Computed values

Calculations on substitutional Sb on Si site 5, coordinated by 4 Ti and 2 Si, in atomic layer 1 of the Si<sub>0.5</sub>Ge<sub>0.5</sub>/amorphous Ti<sub>0.50</sub>(Si,Ge)0.50 interface (wide sample 4) with HSE06 with spin–orbit coupling yield a bulk-to-site segregation energy of -0.75 eV and a change in electron Schottky barrier height of -0.007 eV.

With r2SCAN (our DFT code, unrelaxed, k points: 2, spin orbit: False), we obtain for Sb_Si at the a-Ti<sub>0.50</sub>Si<sub>0.50</sub>/Si contact (sample 11, plane 2, site 4, neighbours: 3 Ti, 2 Si) a bulk-to-site segregation energy of -1.88 eV and a change in electron Schottky barrier height of -0.101 eV.

Calculations on the Se-on-Si defect in atomic layer 1 (site 1, next to 4 Si atoms) of the Si/amorphous Ti<sub>0.50</sub>Si<sub>0.50</sub> junction, sample 20 with HSE06 with spin–orbit coupling yield a bulk-to-site segregation energy of -1.15 eV and a change in electron Schottky barrier height of -0.400 eV.

With r2SCAN (VASP, relaxed, cutoff ev: 450, datasets: semicore), we obtain for S in a void of the film (site 2, with 1 Ti and 4 Si as neighbours) at a contact of amorphous Ti0.50Si0.50 on Si, sample 1 a bulk-to-site segregation energy of -2.57 eV, a change in electron Schottky barrier height of 0.057 eV and a dopant-induced volume change ΔV of 10.1 Å3.

Calculations on As_Ge at the a-Ni<sub>0.50</sub>(Si,Ge)0.50/Si<sub>0.5</sub>Ge<sub>0.5</sub> contact (plane 3, site 2, 3 Ge + 1 Si neighbours, sample 3) with r2SCAN (VASP, unrelaxed, k points: 4) yield a bulk-to-site segregation energy of -0.75 eV and a change in electron Schottky barrier height of -0.390 eV.

With r2SCAN (our DFT code, on VASP's structure), we obtain for the C-for-Si substitution in layer 4 of a-Ti<sub>0.62</sub>(Si,Ge)0.38/Si<sub>0.5</sub>Ge<sub>0.5</sub> interface sample 1 (site 1, NN: 2 Ge + 2 Si) a bulk-to-site segregation energy of 0.07 eV and a change in electron Schottky barrier height of -0.025 eV.

With r2SCAN (our DFT code, on VASP's structure), we obtain for the Sn-on-Si defect in atomic layer 4 (site 1, next to 4 Si atoms) of the Si/amorphous Ti<sub>0.50</sub>Si<sub>0.50</sub> junction, sample 14 a bulk-to-site segregation energy of -0.06 eV and a change in electron Schottky barrier height of 0.015 eV.

Calculations on the Ga-on-Si defect in atomic layer 3 (site 4, next to 4 Si atoms) of the Si/amorphous Ti<sub>0.33</sub>Si<sub>0.67</sub> junction, sample 2 with r2SCAN (VASP, relaxed) yield a bulk-to-site segregation energy of -0.62 eV, a change in electron Schottky barrier height of 0.500 eV and a dopant-induced volume change ΔV of -2.25 Å3.